DFT results

| crystal | symmetry | case | theory | remark | result | expt. |
|---|---|---|---|---|---|---|
| RuNiSi2 | P21 | (001) surface, 13.7 Å film | PBE | doubtful: it includes the strain energy of another functional's geometry | surface energy γ 1.82 J/m^2 | - |
| Ga2TeSe | R3m | sheet, 2 layers | PBE+D3(BJ) | doubtful | ionization potential 4.81 eV | - |
| α-quartz GeO2(0001) slab | P3121 | 5.7 Å thick | HSE06@PBE | - | ionization potential 9.52 eV | - |
| tin selenide (SnSe2) | Fdd2 | - | PBE | - | calculated band gap Eg 1.08 eV | SnSe2 (CdI2 type (C6), P-3m1): band gap = 1.0 eV (indirect) |
| Pd5Cu2 | C2/m | (100) surface, 10.9 Å film | WC | - | DOS within ~0.2 eV of EF 1.360 states/eV per atom | - |
| HfTiS2Se2 | Pm | sheet, 1 layer | r²SCAN+rVV10 | - | CBM depth below vacuum 5.50 eV | - |
| beta-CuAlO2(100) slab | - | 10.4 Å thick | PBEsol | - | ionization potential 5.27 eV | - |
| cubic BAs | F-43m | - | PBEsol | - | a 4.774 Å | a = 4.777 Å (cubic, 298 K) |
| ordered In0.6Al0.4P0.4As0.6(11-20) slab | R3m | 6.2 Å thick | r²SCAN | - | mean NN distance 2.451 Å; extent of the slab's atomic coordinates along the surface normal 4.888 Å; min. internuclear distance 2.308 Å | - |
| NiO8ICl | R3 | - | r²SCAN+rVV10 | - | electron effective mass 0.78 m0 | - |
| ordered In0.5Ga0.5P0.5As0.5(11-20) slab | R3m | 6.2 Å thick | revPBE+D3(BJ) | - | CBM depth below vacuum 4.46 eV | - |
| SrCaSi | Pnma | As substituting for Si, 25% As | PBEsol | - | a 7.947 Å; lattice parameter b 4.859 Å; lattice constant c 9.046 Å; average of the 9 shortest interatomic distances from the doping site 3.267 Å; lattice volume change on a per-atom basis -0.705 % | - |